## a single Ta adatom at an A step (with a square microfacet) of Al(111)
DFT (PBEsol) results
remark: the same calculation in r2SCAN+rVV10 missed its lab check on barriers; a lower site may have been missed; the adatom is metastable, as it's lower once it enters or rearranges the surface; it may sink or react before it hops
upper-terrace surface diffusion activation energy, hop mechanism: 0.154 eV
ledge diffusion barrier, hopping at the foot of the step: 0.440 eV